DFT results

Calculations on the splitting of the germanium–oxygen bond of Ge(OH)₃-OSiH₃, a cluster mimicking the oxide formed from SiGe, by a water molecule in aqueous solution (4 further explicit waters, in pure water, associative path) with ωB97M-V/SMD//B3LYP-D4 (remark: this method missed its lab check; in ωB97M-V/SMD it lies below a neighboring minimum, so is no barrier from that side) yield a Gibbs free energy of the first transition state (Ge-O bond formation) relative to the separated reactants at 25 °C of 29.9 kJ mol⁻¹, a TS2 free energy vs. free reactants (2 H transfers, 25 °C) of 52.8 kJ mol⁻¹, a ΔG(TS3, H transfer) vs. separated reactants at 25 °C of 50.0 kJ mol⁻¹ and a relative Gibbs energy of TS4 (Ge-O bond breaking, 25 °C, separated reactants set to zero) of 38.3 kJ mol⁻¹. With ωB97M-V/SMD//B3LYP-D4, we obtain for cleavage of the Si–O bond of a Si(OH)₂-O unit in the ring cluster Si(OH)₂O(SiH₂O)₃ (modelling SiO₂) by HF in aqueous solution (3 further explicit waters, etchant at 1 mol/L, associative path) (remark: this method missed its lab check) a relative Gibbs free energy of TS1 (Si-F bond forming and 3 H transfers, 25 °C, separated reactants set to zero) of 55.3 kJ mol⁻¹, a G_rel of the 1st intermediate (adduct, T = 25 °C, referenced to separated reactants) of 15.7 kJ mol⁻¹, a ΔG of the second intermediate vs. separated reactants (adduct, 25 °C) of 37.6 kJ mol⁻¹, a ΔG(TS3, H transfer) vs. separated reactants at 25 °C of 43.5 kJ mol⁻¹ and a relative Gibbs energy of intermediate 3 (adduct, 25 °C, separated reactants = 0) of 43.0 kJ mol⁻¹. Calculations on the aqueous oxidation of the Si-Si bond of SiH(NH2)2-SiH3 (a cluster model of silicon-rich nitride) by H2O2 (3 further explicit waters, etchant at 1 mol/L, multistep oxidation) with r2SCAN-D4/SMD//B3LYP-D4 (remark: this method missed its lab check; no saddle was found, so a constrained structure stands in for it) yield a Gibbs free energy of the first transition state (Si-O bond formation) relative to the separated reactants at 25 °C of 47.6 kJ mol⁻¹. With r2SCAN-D4/SMD//B3LYP-D4, we obtain for the aqueous cleavage of the Si-N bond of Si(NH2)F2-N(SiH3)2 (a cluster model of silicon nitride) by HO2⁻ (keeping its O-O bond) (3 further explicit waters, etchant at 1 mol/L, associative path) (remark: this method missed its lab check; no saddle was found, so a constrained structure stands in for it) a Gibbs free energy of the first transition state (Si-O bond formation) relative to the separated reactants at 25 °C of 23.8 kJ mol⁻¹. With ωB97M-V/SMD//B3LYP-D4, we obtain for the aqueous oxidation of the Si-Si bond of SiF-Si at a corner of a ten-atom cage cut from silicon and capped with H, as on a (111) face (a cluster model of silicon) by HO2⁻ (3 further explicit waters, etchant at 1 mol/L, multistep oxidation) (remark: this method missed its lab check; no saddle was found, so a constrained structure stands in for it) a Gibbs free energy of the first transition state (Si-O bond formation) relative to the separated reactants at 25 °C of 35.8 kJ mol⁻¹. With r2SCAN-D4/SMD//B3LYP-D4, we obtain for the aqueous cleavage of the Si-O bond of Si(OSi(OH)3)2F-OSi(OH)3 (a cluster model of SiO2) by OH⁻ (3 further explicit waters, etchant at 1 mol/L, associative path) (remark: this method missed its lab check; no saddle was found, so a constrained structure stands in for it) a Gibbs free energy of the first transition state (Si-O bond formation) relative to the separated reactants at 25 °C of -1.8 kJ mol⁻¹. Calculations on the aqueous cleavage of the Si-O bond of Si((CH2)3NH2)(OH)2-OSiH3 (a cluster model of a low-k film or a silane's monolayer) by water (helped by H3PO4) (3 further explicit waters, etchant at 1 mol/L, associative path) with ωB97M-V/SMD//B3LYP-D4 (remark: this method missed its lab check; in ωB97M-V/SMD it lies below a neighboring minimum, so is no barrier from that side) yield a relative Gibbs energy of TS1 (Si-O bond forming and H transfer, 25 °C, separated reactants taken as zero) of 32.7 kJ mol⁻¹. Calculations on the reaction of HBr with GaCl₂(H₂O)–AsH₂ (model compound for GaAs) that cleaves the Ga–As linkage in aqueous solution (3 further explicit waters, etchant at 1 mol/L, its parts already together, a path on which the metal first binds the new group) with r2SCAN-D4/SMD//B3LYP-D4 (remark: this method missed its lab check; includes the metal's uptake of water; the metal may hold too few waters) yield a ΔG‡(TS1) from separated reactants for Ga–Br formation, Ga–O cleavage and H transfer at 25 °C of 39.3 kJ mol⁻¹, a ΔG for forming the first intermediate, with the bond unbroken and a new non-water ligand on the metal, from the separate reactants at 25 °C of -7.9 kJ mol⁻¹ and a ΔG of TS2 vs. separated reactants (H transfer, 25 °C) of 28.9 kJ mol⁻¹.